DFT results

r2SCAN+SOC gives the (110) surface of TaTcIrAl in F-43m (6.5 Å film) a work function Φ of 4.71 eV.
BEEF-vdW gives the (100) BaAgGa3 surface in #107 (slab thickness = 9.0 Å) a work function Φ of 3.56 eV.
v2-sregTM predicts that the (001) TaAlB surface in #63 (slab thickness = 4.6 Å) has a work function Φ of 4.20 eV.
PBEsol gives the (001) Mg4In3 surface in #71 (slab thickness = 11.1 Å) a work function Φ of 3.61 eV.
r2SCAN predicts that the (110) Ti2Mo6Al surface in #12 (slab thickness = 8.3 Å) has a work function Φ of 4.03 eV.
r2SCAN gives a sheet of TaW2SnS8 a work function Φ of 5.93 eV.
PBEsol gives the (100) surface of Au2In in Cmc21 (6.6 Å film) (remark: doubtful: the cells may differ in a second way, such as a distortion that only some of them made, so their differences needn't come from the stated change) a work function Φ of 4.59 eV.
r2SCAN predicts that the (101) surface of Co3PdNi2 in P4/mmm (7.3 Å film) has a work function Φ of 4.52 eV.
r2SCAN predicts that the (11-20) W4C3 surface in #166 (slab thickness = 4.5 Å) has a work function Φ of 4.54 eV.
SG4 predicts that the (010) Ca3Cu4Si2 surface in #12 (slab thickness = 4.0 Å) has a work function Φ of 2.96 eV.
GAM predicts that the (001) Mg4CuIn surface in #15 (slab thickness = 9.9 Å) has a work function Φ of 3.46 eV.
r2SCAN predicts that the (110) AuAgCuIn3 surface in #12 (slab thickness = 14.1 Å) has a work function Φ of 4.22 eV.
optB88-vdW gives the (11-20) Hf6ZrTi2 surface in #191 (slab thickness = 9.7 Å) a work function Φ of 4.44 eV.
BEEF-vdW gives the (11-20) Co4PdNi surface in #187 (slab thickness = 5.1 Å) a work function Φ of 4.67 eV.
r2SCAN+D3(BJ)-ATM predicts that the (110) PdAsO4 surface in #109 (slab thickness = 4.6 Å) has a work function Φ of 7.34 eV.
r2SCAN+D3(BJ) gives a sheet of Ta2Te3 in #12 (thickness of 2 layers) a work function Φ of 4.76 eV.